Calculated properties

When Na3Li2PuO6 [C2/m] is calculated with r2SCAN, the μ0M is 0.086 T.
We ran r²SCAN+rVV10 on AgCrO4 [P2_1/c] and found that its nearest-neighbour bond length d(Cr–O) is 1.61 Å and its nearest-neighbour bond length d(Ag–O) is 2.07 Å.
When GaAlF6 [R-3] is calculated with r2SCAN, the elastic constant C15 is -4.8 GPa.
We ran r2SCAN on La2Ru2Zn2C [C2/m] and found that its zinc 3d occupation number per atom is 9.9, its centre of gravity of the occupied Zn 3d states with respect to the Fermi energy is -7.24 eV, its carbon 2p occupation number per atom is 2.9 and its centre of gravity of the occupied C 2p states with respect to the Fermi energy is -4.25 eV.
When FeMo2Se4 [P-1] is calculated with r2SCAN, the iron 3d occupation number per atom is 6.8, the occupied Fe 3d band center relative to the valence band maximum is -1.87 eV, the molybdenum 4d occupation number per atom is 5.2, the occupied Mo 4d band center relative to the valence band maximum is -2.92 eV, the selenium 4p occupation number per atom is 4.3 and the occupied Se 4p band center relative to the valence band maximum is -3.40 eV.
When VMnRu [P3m1] is calculated with r2SCAN, the average Bader volume of V is 10.0 Å³, the average Bader volume of Mn is 12.0 Å³ and the average Bader volume of Ru is 18.3 Å³.
We ran r2SCAN on Pd3Au2In2 [C2/m] and found that its volume-specific absorption cross-section σ_abs/V of a small sphere in H₂O (400–700 nm) is 24 μm²/μm³ and its volume-specific absorption cross-section σ_abs/V of a small sphere in H₂O (700–1350 nm) is 4.8 μm²/μm³.
When C15 LaRu2 [Fd-3m] is calculated with r2SCAN, the Ru quadrupolar coupling constant CQ (absolute value) is 53.4 MHz and the highest nuclear quadrupole resonance frequency of ruthenium is 15.8 MHz.
We ran r²SCAN+U on Am2ZrTiO6 [I4/m] and found that its solar absorptivity of the opaque material is 76 %, its visible light transmittance of a 10 nm film is 76 %, its spectral width of the hyperbolic regime is 0.00 eV and its mean imaginary dielectric constant ε₂ due to interband transitions at wavelengths of 800 to 2500 nm is 8.9.
We ran r2SCAN on Sc2CoNiAl4 [Amm2] and found that its volume-specific absorption cross-section σ_abs/V of a small sphere in H₂O (400–700 nm) is 18 μm²/μm³ and its volume-specific absorption cross-section σ_abs/V of a small sphere in H₂O (700–1350 nm) is 5.3 μm²/μm³.
We ran r2SCAN on Mg2AgAl3 [P6_3/mmc] and found that its absorptive part of the interband relative permittivity at 0.5 eV is 114, its absorptive part of the interband relative permittivity at 0.75 eV is 111, its absorptive part of the interband relative permittivity at 1 eV is 69, its absorptive part of the interband relative permittivity at 1.25 eV is 53, its absorptive part of the interband relative permittivity at 1.5 eV is 43 and its absorptive part of the interband relative permittivity at 2 eV is 28.
When Ag3Br3Cl2 [Cm] is calculated with r²SCAN+rVV10, the average Bader volume of Ag is 18.3 Å³, the average Bader volume of Br is 31.7 Å³ and the average Bader volume of Cl is 28.2 Å³.
When Y4Se3S2 [C2/m] is calculated with r²SCAN+rVV10, the spectral width of the hyperbolic regime is 0.00 eV and the mean imaginary dielectric constant ε₂ due to interband transitions at wavelengths of 800 to 2500 nm is 7.4.
We ran r2SCAN on NpFeCoP2 [I-4m2] and found that its nearest-neighbour bond length d(Co–P) is 2.18 Å, its nearest-neighbour bond length d(Fe–P) is 2.18 Å and its nearest-neighbour bond length d(Np–P) is 3.03 Å.
When SrNiPdAs2 [I-4m2] is calculated with r2SCAN, the Ni quadrupolar coupling constant CQ (absolute value) is 4.47 MHz, the highest nuclear quadrupole resonance frequency of nickel is 2.23 MHz, the main component Vzz of the EFG tensor at As is 15.2 ×10²¹ V/m², the quadrupole asymmetry parameter for arsenic is 0.17, the As quadrupolar coupling constant CQ (absolute value) is 114 MHz and the highest nuclear quadrupole resonance frequency of arsenic is 57.3 MHz.
We ran r2SCAN on Fe3PdAl4 [P2/m] and found that its net magnetic moment μ is 0.00 Bohr magnetons per atom.
When Nb2Ni3Cu [P6_3/mmc] is calculated with r2SCAN, the absorptive part of the interband relative permittivity at 3 eV is 18 and the absorptive part of the interband relative permittivity at 5 eV is 8.4.
We ran r2SCAN on HfZrP2S2 [Imm2] and found that its main component Vzz of the EFG tensor at Hf is -4.96 ×10²¹ V/m², its quadrupole asymmetry parameter for hafnium is 0.09, its Hf quadrupolar coupling constant CQ (absolute value) is 404 MHz, its highest nuclear quadrupole resonance frequency of hafnium is 86.6 MHz, its main component Vzz of the EFG tensor at Zr is -1.98 ×10²¹ V/m² and its quadrupole asymmetry parameter for zirconium is 0.31.
When TiGeMoO6 [P-31c] is calculated with HSE06, the magnitude of the largest Mo magnetic moment within atomic spheres is 1.15 μB.
When LaRuPd2Al4 [R-3m] is calculated with r2SCAN, the L* value is 76, the redness (a*) is -6, the colour coordinate b* is 6 and the chroma C* is 8.
When bcc Cu is calculated with r2SCAN, the volume-specific absorption cross-section σ_abs/V of a small sphere in H₂O (400–700 nm) is 27 μm²/μm³ and the volume-specific absorption cross-section σ_abs/V of a small sphere in H₂O (700–1350 nm) is 1.3 μm²/μm³.
We ran r2SCAN on Sr4Au5Ge3 [Cm] and found that its nearest-neighbour bond length d(Au–Ge) is 2.61 Å, its smallest gold–gold separation d_min is 2.80 Å, its nearest-neighbour bond length d(Sr–Au) is 3.13 Å and its nearest-neighbour bond length d(Sr–Ge) is 3.21 Å.
We ran r²SCAN+rVV10 on Ag2PbAuCl8 [P2/m] and found that its DOS at EF with SOC is 0.31 per eV per atom.
When SrCuIn4 [Cmcm] is calculated with r2SCAN, the formation energy per atom is -0.34 eV/atom.